Calculated properties

formula & symmetry & functional & formation enthalpy [eV/atom] \\
\hline
CoSCl & R3m & r²SCAN+rVV10 & -0.71 \\
inverse Heusler GaCoFe2 & - & PBE & -0.14 \\